Calculated properties

- Sr2ZrHfO6 (space group I4/m, No. 87): vdW-DF-C09 (remark: doubtful) hole effective mass (harmonic mean over directions) 2.540 m_0
- Zr3GeO8 (space group C2/m, No. 12): PBEsol hole effective mass (harmonic mean over directions) 2.067 m_0
- InAl3N4 (space group Cm, No. 8): LAK (remark: doubtful) hole effective mass (harmonic mean over directions) 1.004 m_0
- AlN, +1.2% [0001]/[11-20] shear strain: GLLB-SC hole effective mass (harmonic mean over directions) 0.762 m_0
- RbH8AlN4 (space group P4/n, No. 85): PBEsol (remark: doubtful) hole effective mass (harmonic mean over directions) 5.715 m_0
- orthorhombic LaTaO4, +0.5% biaxial strain parallel to (001): LDA (remark: doubtful) hole effective mass (harmonic mean over directions) 2.341 m_0
- ScN (space group P63/mmc, No. 194), ε_biax = +1.5% in the (0001) plane, all other strains zero: LDA (remark: doubtful: the gap is so narrow that the bands may be inverted) hole effective mass (harmonic mean over directions) 0.339 m_0
- Sr2TiSnO6 (space group P4/mmm, No. 123), +3.38% [001]/[100] shear strain: TPSS (remark: doubtful) hole effective mass (harmonic mean over directions) 1.119 m_0
- BiSbSeTe2, isolated sheet, +1.6% in-plane uniaxial strain perpendicular to the shortest lattice vector: PBEsol hole effective mass (harmonic mean over directions) 0.499 m_0
- Sr3HfTi2O9 (space group P4/mmm, No. 123), under uniaxial strain of +1.2% in the [001] direction: r2SCAN hole effective mass (harmonic mean over directions) 1.434 m_0, ΔE vs. the undeformed cell 1.631 meV atom⁻¹, uniaxial normal stress (compression negative) 3.642 GPa
- SnHfO3 (space group I4/m): PBE hole effective mass (harmonic mean over directions) 1.049 m_0
- h-BN: LDA (remark: doubtful) hole effective mass (harmonic mean over directions) 0.954 m_0
- Hf2Zr3O10 (space group C2/m, No. 12), +3% [001]/[010] shear strain: r2SCAN (remark: doubtful) hole effective mass (harmonic mean over directions) 0.712 m_0
- GeTiO2Te (space group I4mm, No. 107): r2SCAN (remark: doubtful: the gap is so narrow that the bands may be inverted) hole effective mass (harmonic mean over directions) 0.636 m_0
- SnSi2C3 (space group Cm): PBEsol hole effective mass (harmonic mean over directions) 0.440 m_0
- Na5AgF6 (space group P2/m): LDA (remark: doubtful) hole effective mass (harmonic mean over directions) 8.676 m_0
- ScTaO4 (space group Cmc21, No. 36): PBE (remark: doubtful) hole effective mass (harmonic mean over directions) 1.462 m_0
- ZrO2 (space group Pbcn, No. 60), keeping the TiO2 lattice: GLLB-SC (remark: doubtful) hole effective mass (harmonic mean over directions) 1.368 m_0
- pyrochlore-type La2Zr2O7, under uniaxial strain of -1.6% in the [001] direction: SCAN hole effective mass (harmonic mean over directions) 0.834 m_0
- H4MgO2BrCl (space group Cm, No. 8), keeping the H4MnO2BrCl lattice: PBE+U (remark: doubtful) hole effective mass (harmonic mean over directions) 1.558 m_0
- Pb2TiSnO6 (space group Pmm2, No. 25): PBEsol hole effective mass (harmonic mean over directions) 0.556 m_0
- MgZnSe2 (space group Cm, No. 8): r2SCAN hole effective mass (harmonic mean over directions) 0.456 m_0
- α-Si3N4, -1% biaxial strain parallel to (11-20): PBEsol (remark: doubtful) hole effective mass (harmonic mean over directions) 1.329 m_0
- ZrSiC2 (space group P63mc, No. 186): PBE hole effective mass (harmonic mean over directions) 0.230 m_0